DFT results

DD-r2SCANH gives a neutral Se vacancy (5-fold site) in SrCuBiSe3 (space group P-1) (36-atom cell) a theoretical max. energy gap near EF of 1.427 eV and a theoretical energy gap between occupied and unoccupied states of 1.427 eV.

TASK gives α-quartz SiO2 (space group P3221) a theoretical max. energy gap near EF of 8.823 eV and a theoretical energy gap between occupied and unoccupied states of 8.823 eV. When it is measured, the band gap is 9.0 eV (quartz, approximate).